First-principles data

formula	space group	expt.	method	remark	bulk modulus K [GPa]
ScIn2GaO6	#146	-	r2SCAN+D3(BJ)	-	193
Ga3As2Sb	#156	-	SevenNet-l3i5 (machine-learned potential)	-	52
Se	#221	Se (P3121): bulk modulus 8.3 GPa (298 K)	DFT-r2SCAN	-	77
ordered Sn0.25Ge0.25Si0.5O2	#5	-	SevenNet-0 (machine-learned potential)	-	18
AuAgCd2	#25	-	MACE-MPA-0 (machine-learned potential)	-	72
In3NPAs	#156	-	revPBE	-	58
Al3As2Sb	#119	-	DFT-PBEsol	-	65
Cr2PI	#31	-	SevenNet-l3i5 (machine-learned potential)	doubtful	117
HfO2	#29	HfO2 (PbCl2 type, Pnma): bulk modulus 340 GPa	DFT-PBEsol	-	231
TiAg3	#221	-	MACE-MPA-0 (machine-learned potential)	-	85
ordered AlP0.5As0.5	#160	-	PET-OMAD-S+D3(BJ) (machine-learned potential)	-	80
W2ReO9	#65	-	DFT (LDA)	-	268